{"compound": "Na2InCl5", "space_group": "Cmcm, #63", "method": "r2SCAN+rVV10", "magnetization M [μB/atom]": 0.00}
{"compound": "Mg2InSbN4", "space_group": "Pmn21, #31", "system": "(120) surface plane", "method": "r²SCAN", "surface energy per unit area [J/m²]": 1.41}
{"compound": "Y3ThFe8", "space_group": "R3m, #160", "method": "r2SCAN with spin-orbit coupling in second variation", "r2SCAN orbital moment on the atom with the largest magnetic moment [μB]": 0.041}
{"compound": "BaAu", "space_group": "Pnma", "system": "(001) surface", "method": "r²SCAN", "E_vac − E_F [eV]": 2.27}